{"formula": "orthorhombic V₂NiO₅", "sg": "Amm2, no. 38", "xc": "r2SCAN+U", "V/N [Å^3/atom]": 11.5}
{"formula": "orthorhombic IrNi₃O₅", "sg": "Pca2₁, no. 29", "xc": "r2SCAN+U", "V/N [Å^3/atom]": 9.8}
{"formula": "monoclinic Ni₃Co₈", "sg": "C2/m, no. 12", "xc": "DFT-r2SCAN", "V/N [Å^3/atom]": 10.7}
{"formula": "NiTiSiO5", "sg": "C2/m", "xc": "r2SCAN+U", "V/N [Å^3/atom]": 11.9}